We ran WC on CdMg₄S₄Se in I4̄m2 (remark: doubtful: it includes the strain energy of another functional's geometry) and found that its E_form is -1.23 eV per atom.

When Zn₂Sn₂AsSb₃ in C2 is calculated with vdW-DF3-opt2, the E_form is -0.05 eV per atom.

When Cd2Zn3S2Se3 in R3m is calculated with HSE06, the E_form is -0.83 eV per atom.

We ran PET-MAD-S 1.6 (machine-learned potential) on LaAg₂Al₂ in I4/mmm (remark: doubtful: it relaxed to a cell whose proportions differ from the given one's by over 8%) and found that its E_form is -0.39 eV per atom.

When Mg2ScPd2 in C2/m is calculated with BEEF-vdW, the E_form is -0.60 eV per atom.

We ran PBEsol on MgScAlO4 in R3m and found that its E_form is -3.17 eV per atom.

We ran r2SCAN+rVV10+SOC on InScSeTe₂ in R3̄m (remark: doubtful: it includes the strain energy of another functional's geometry) and found that its E_form is -0.97 eV per atom.

We ran r2SCAN on Y₂Se₃ in C2/c and found that its E_form is -2.19 eV per atom.

When In2GaAlP3As in Cm is calculated with LDA (remark: doubtful: it includes the strain energy of another functional's geometry), the E_form is -0.32 eV per atom.

When MgHgTe₂ in Pmn2₁ is calculated with TPSS, the E_form is -0.47 eV per atom.

When Sr₂CdI₆ in C2/m is calculated with r2SCAN (remark: doubtful: it includes the strain energy of another functional's geometry), the E_form is -1.68 eV per atom.

We ran PBEsol on In4SnPb3 in C222 and found that its E_form is 0.00 eV per atom.